DFT results

According to r²SCAN, a neutral native platinum interstitial in hexagonal La-Pt-Ni-Zn compound La3Pt2NiZn3 (No. 189) (27 atoms/cell) has a density of states within about 0.4 eV of the Fermi level of 0.588 states/eV per atom.
According to DSH, a tungsten dopant on a vanadium site in orthorhombic cesium silver vanadium sulfide (Cs2AgVS4) (No. 70) (on 1 of 4 sublattice sites) has a theoretical gap between filled and empty levels of 2.546 eV, a net spin moment of the cell of 1 μB and a largest spin moment on one atom of 1.007 μB.
According to HSE, the (001) surface of monoclinic Cs2Po5 (No. 12) (15.9-Å-thick slab) has a theoretical smallest direct gap of 0.460 eV.
At the HSE level, rhombohedral yttrium cadmium bismuth oxide (YCd2BiO6) (No. 146) shows a theoretical gap between filled and empty levels of 2.580 eV.
According to GGA-PBEsol, a (001)-oriented film of hafnium vanadium oxide (HfVO4) (approximately 10 Å in thickness, {110}-oriented in the parent tetragonal frame, selenium in place of the outermost oxygen) (remark: doubtful) has a work function of 5.81 eV.
At the r2SCAN+D3(BJ)-ATM+SOC level, a neutral In-on-Pd antisite in HfPd2In (P4/mmm) (32-atom cell, from the pure elements) (remark: doubtful: it includes the strain energy of another functional's geometry) shows a formation energy of 1.44 eV.
At the r²SCAN level, a neutral nickel antisite on the silicon site in orthorhombic NiSiTi (No. 62) (24 atoms/cell) shows a density of states within about 0.4 eV of the Fermi level of 0.641 states/eV per atom.
At the PET-OMAD-S (machine-learned potential) level, tetragonal lanthanum rhodium germanide (LaRh4Ge2) (No. 136) (remark: without LO-TO splitting) shows a highest zone-center phonon of 251 cm⁻¹.
According to v2-sregTM, the (100) surface of monoclinic hafnium tantalum silicide (Hf2Ta3Si4) (No. 14) (12.8-Å-thick slab) has a work function of 4.73 eV.
At the GGA-PBEsol level, tetragonal Dy-Ti-Ga compound DyTi2Ga4 (No. 139) shows a magnetic moment of 0.66 μB per atom.
According to DD-RSH-CAM, cubic monocalcium silicate perovskite (No. 221) has a theoretical widest gap near the Fermi level of 7.760 eV and a theoretical gap between filled and empty levels of 7.760 eV.
According to r²SCAN, rhombohedral CaH2N2Sr3 (No. 166) has a formation energy of -0.81 eV per atom.
At the r2SCAN+SOC level, the (11-20) surface of trigonal Y-Pd-Ag compound Y3PdAg2 (No. 164) (7.5-Å-thick slab) (remark: doubtful: it includes the strain energy of another functional's geometry) shows a surface energy of 1.09 J/m².
According to HSEsol, Cu substituting for In in PtIn2 (Fm-3m) (1 in 16) has a density of states within about 0.4 eV of the Fermi level of 0.333 states/eV per atom.
At the v2-sregTM level, a sheet of Hf2TiSe2Te4 shows a density of states within about 0.4 eV of the Fermi level of 0.260 states/eV per atom.
According to r²SCAN, monoclinic barium strontium cobalt oxide (BaSrCo4O6) (No. 12) has a density of 5.527 g/cm³, a mean distance to the nearest neighbour of 1.983 Å, a lattice constant a of 7.724 Å, a lattice constant b of 7.596 Å, a lattice constant c of 6.020 Å and a β of the conventional cell of 108.7 °.
According to HSE, a selenium dopant on a zinc site in chalcopyrite zinc tin diarsenide (on 1 of 10 sublattice sites) has a theoretical widest gap near the Fermi level of 0.777 eV and a theoretical gap between filled and empty levels of 0.777 eV. As measured, undoped ZnSnAs2 (chalcopyrite, I-42d) has a band gap of 0.73 eV (300 K).
At the BEEF-vdW level, a copper dopant on a vanadium site in spinel O4V2Zn (on 1 of 8 sublattice sites) (remark: not the ground state; doubtful: it includes the strain energy of another functional's geometry) shows a substitution energy of 3.11 eV.
At the r2SCAN+SOC level, the (10-10) surface of hexagonal Ba-Ag-Al compound BaAg2Al (No. 194) (7.9-Å-thick slab) shows a work function of 3.15 eV.
According to r²SCAN, the (001) surface of perovskite cadmium metastannate (11.0-Å-thick slab) has a surface energy of 1.37 J/m².
At the HSE level, the (10-10) surface of rhombohedral AcHO (No. 166) (6.0-Å-thick slab) shows an ionization energy of 4.37 eV.
According to r²SCAN, the (001) surface of perovskite sodium iron trifluoride (8.1-Å-thick slab) has an ionization energy of 3.71 eV.
At the r²SCAN level, a cobalt dopant on a rhodium site in orthorhombic niobium rhodium silicide (NbRhSi) (No. 62) (on 1 of 8 sublattice sites) shows a substitution energy of 0.84 eV.
According to GGA-PBEsol, Se substituting for S (next to 1 As and 3 Bi) in Bi3AsS6 (Cmc21) (1 in 24) has a theoretical widest gap near the Fermi level of 1.102 eV and a theoretical gap between filled and empty levels of 1.102 eV.